{"compound": "Np3Te4", "space_group": "I-43d", "method": "r2SCAN+rVV10", "average Np Bader charge [e]": 1.53, "average Te Bader charge [e]": -1.15}
{"compound": "Ba4CaNb3O12", "space_group": "Im-3m, No. 229", "method": "r²SCAN", "magnetization M [Bohr magnetons per atom]": 0.05}
{"compound": "calcium manganese oxide", "space_group": "R-3, No. 148", "method": "r2SCAN+U shifted to the HSE06 gap", "photon energy at which the direct absorption coefficient reaches 1 μm⁻¹ [eV]": 3.97, "calculated onset–gap separation (E_onset − E_gap) [eV]": 0.10, "photon energy at which the direct absorption coefficient reaches 10 μm⁻¹ [eV]": 4.03, "absorption coefficient at 589 nm from direct transitions [per μm]": 0.00, "ideal PCE at 0.5 μm absorber thickness (direct transitions only) [%]": 0.0}
{"compound": "K3PrHo2Te6", "space_group": "C2/m, No. 12", "method": "r2SCAN+rVV10", "electron DOS effective mass [m_0]": 1.4, "effective density of states in the conduction band at 300 K [cm^-3]": 4e+19, "energy offset of the second conduction band from the first [eV]": 0.22, "hole mass [m_0]": 0.53, "mdh* [m_0]": 0.97, "valence-band effective DOS at 300 K [cm^-3]": 2.4e+19}
{"compound": "TiNiZn", "space_group": "P-62m, No. 189", "method": "r²SCAN", "absolute value of the nuclear quadrupole coupling constant of zinc [MHz]": 9.02, "highest Zn NQR frequency [MHz]": 2.69}
{"compound": "Ti6Co2Pt", "space_group": "Immm", "method": "r²SCAN", "Bader volume averaged over Ti sites [Å3]": 12.1, "Bader volume averaged over Co sites [Å3]": 18.3, "Bader volume averaged over Pt sites [Å3]": 28.5}
{"compound": "BaInAlF6", "space_group": "P3m1, No. 156", "method": "HSE06", "calculated band-gap energy [eV]": 5.10}
{"compound": "CsRbTlF3", "space_group": "P21/m", "method": "r²SCAN", "effective mass of electrons [m_0]": 0.80}